Computed values

| Formula | Symmetry | Method | Result | expt. |
|---|---|---|---|---|
| Te$_{7}$O$_{12}$F$_{4}$ | C2, monoclinic | r2SCAN | clamped-ion dielectric permittivity ε(∞) 4.22 | - |
| RbTlSb$_{2}$Te$_{4}$ | R$\bar{3}$m, rhombohedral | r2SCAN | clamped-ion dielectric permittivity ε(∞) 17.32 | - |
| magnesium aluminum selenide (MgAl$_{2}$Se$_{4}$) | R$\bar{3}$m, rhombohedral | r2SCAN | clamped-ion dielectric permittivity ε(∞) 5.28 | - |
| scandium gallium aluminum oxide (Sc$_{3}$Ga$_{3}$Al$_{2}$O$_{12}$) | Ia$\bar{3}$d, cubic | PBEsol | clamped-ion dielectric permittivity ε(∞) 4.33; lowest zone-center optical phonon frequency 93 cm-1; highest zone-centre phonon wavenumber with the longitudinal-optical (LO) correction 799 cm-1; average polar-mode frequency ⟨ω⟩ 164 cm-1 | - |
| rhombohedral KZn₄Sb₃O₁₂ | R3 | r2SCAN | clamped-ion dielectric permittivity ε(∞) 3.74; lowest zone-center optical phonon frequency 76 cm-1; highest zone-centre phonon wavenumber with the longitudinal-optical (LO) correction 722 cm-1; average polar-mode frequency ⟨ω⟩ 191 cm-1 | - |
| PbIBr | Pnma | r2SCAN | clamped-ion dielectric permittivity ε(∞) 6.77 | - |
| thallium copper niobium telluride (Tl$_{2}$CuNbTe$_{4}$) | C2, monoclinic | r2SCAN | clamped-ion dielectric permittivity ε(∞) 10.91 | - |
| vanadium rhenium oxide (VReO$_{6}$) | R3, rhombohedral | r2SCAN | clamped-ion dielectric permittivity ε(∞) 5.97; min. optical phonon freq. 95 cm-1; highest zone-centre phonon wavenumber with the longitudinal-optical (LO) correction 1027 cm-1; spectral width with ε′ < 0 between 770 and 1250 cm⁻¹ 97 cm-1 | - |
| KLiSiF$_{6}$ | F$\bar{4}$3m, cubic | r2SCAN | clamped-ion dielectric permittivity ε(∞) 1.90 | - |
| tin tantalum fluoride (Sn$_{2}$TaF$_{9}$) | P$\bar{3}$m1, trigonal | HSE06 | clamped-ion dielectric permittivity ε(∞) 2.35; lowest zone-center optical phonon frequency -46 cm-1; highest zone-centre phonon wavenumber with the longitudinal-optical (LO) correction 695 cm-1 | - |
| Tl$_{2}$TeS$_{2}$ | Cmc2$_{1}$, orthorhombic | r2SCAN | clamped-ion dielectric permittivity ε(∞) 11.17 | - |
| sodium zinc phosphide (NaZnP) | P4/nmm, tetragonal | r2SCAN | clamped-ion dielectric permittivity ε(∞) 7.86; lowest zone-center optical phonon frequency 117 cm-1; highest zone-centre phonon wavenumber with the longitudinal-optical (LO) correction 321 cm-1; dielectric factor 1/ε∞ − 1/ε0 in the Fröhlich coupling 0.0634 | - |
| cesium lead fluoride (Cs$_{3}$Pb$_{2}$F$_{7}$) | Pnma, orthorhombic | r2SCAN | clamped-ion dielectric permittivity ε(∞) 2.60; lowest zone-center optical phonon frequency 12 cm-1; highest zone-centre phonon wavenumber with the longitudinal-optical (LO) correction 403 cm-1; average polar-mode frequency ⟨ω⟩ 71 cm-1 | - |
| BiTiSbO6 | P-31c | HSE06 | clamped-ion dielectric permittivity ε(∞) 4.95; lowest zone-center optical phonon frequency -35 cm-1; highest zone-centre phonon wavenumber with the longitudinal-optical (LO) correction 726 cm-1 | - |
| Li2Si6O13 | Ccc2 | r2SCAN | clamped-ion dielectric permittivity ε(∞) 2.34 | - |
| SrPr2Sc2O7 | I4/mmm | r2SCAN | clamped-ion dielectric permittivity ε(∞) 4.36; min. optical phonon freq. -29 cm-1; highest zone-centre phonon wavenumber with the longitudinal-optical (LO) correction 734 cm-1; maximum refractive index n over all polarization directions 2.11; largest principal value of Z*(Sc) 4.02 e | - |
| sodium trititanate (Na$_{2}$Ti$_{3}$O$_{7}$) | P2$_{1}$/m, monoclinic | r2SCAN | clamped-ion dielectric permittivity ε(∞) 4.18; lowest zone-center optical phonon frequency 69 cm-1; highest zone-centre phonon wavenumber with the longitudinal-optical (LO) correction 955 cm-1; lowest polar transverse optical phonon frequency ω$_{TO}$ 70 cm-1; zero-frequency birefringence 3.73 | - |
| double perovskite Rb$_{2}$NaInF$_{6}$ | - | r2SCAN | clamped-ion dielectric permittivity ε(∞) 2.09; lowest zone-center optical phonon frequency 45 cm-1; highest zone-centre phonon wavenumber with the longitudinal-optical (LO) correction 514 cm-1 | - |
| CsClF$_{2}$ | P6$_{3}$/mmc, hexagonal | HSE06 | clamped-ion dielectric permittivity ε(∞) 1.95; lowest zone-center optical phonon frequency -11 cm-1; highest zone-centre phonon wavenumber with the longitudinal-optical (LO) correction 580 cm-1 | - |
| YAlF6 | R-3 | r2SCAN | clamped-ion dielectric permittivity ε(∞) 1.95; lowest zone-center optical phonon frequency 79 cm-1; highest zone-centre phonon wavenumber with the longitudinal-optical (LO) correction 713 cm-1 | - |
| CsSb(BO3)2 | R-3c | r2SCAN | clamped-ion dielectric permittivity ε(∞) 2.78; lowest zone-center optical phonon frequency 38 cm-1; highest zone-centre phonon wavenumber with the longitudinal-optical (LO) correction 1385 cm-1 | - |
| MgCdSnSe4 | Pnma | r2SCAN | clamped-ion dielectric permittivity ε(∞) 7.06; lowest zone-center optical phonon frequency 27 cm-1; highest zone-centre phonon wavenumber with the longitudinal-optical (LO) correction 281 cm-1 | - |
| w-boron nitride | - | r2SCAN | clamped-ion dielectric permittivity ε(∞) 4.46; lowest zone-center optical phonon frequency 487 cm-1; highest zone-centre phonon wavenumber with the longitudinal-optical (LO) correction 1300 cm-1; average polar-mode frequency ⟨ω⟩ 1044 cm-1 | BN (cubic): electronic permittivity 4.5 (polycrystal, 298 K, hot-pressed compact of crystallites, infrared reflectivity oscillator analysis) |
| MoO$_{3}$·H$_{2}$O | Cmc2$_{1}$, orthorhombic | r2SCAN | clamped-ion dielectric permittivity ε(∞) 4.28 | - |